Simulation summary

| crystal | space group | method | Hill-averaged shear modulus GH [GPa] | Hill-averaged Young's modulus [GPa] | ν_VRH | HV (empirical estimate) [GPa] | longitudinal wave velocity of the polycrystalline aggregate [km/s] | polycrystalline shear wave velocity [km/s] |
|---|---|---|---|---|---|---|---|---|
| InGaPSb | Pmm2 | MACE-MPA-0 (machine-learned potential) | 23.80 | 62.07 | 0.304 | 3.594 | 4.111 | 2.182 |